Computed values

Within r2SCAN, Ba2AlTaO6 (space group Fm-3m) (on the lattice of Sr2AlTaO6) is found to have a frequency of the lowest Γ-point optical mode (negative values denote imaginary frequencies) of 157.2 cm⁻¹, an ε∞ (isotropic average) of 4.363, a n_avg (long-wavelength limit, mean over directions) of 2.089 and a linear birefringence (e-ray index minus o-ray index) of 0.000.